First-principles data

CdHgZn2S4 (P3m1) / r2SCAN meta-GGA / electron band mass 0.15 m₀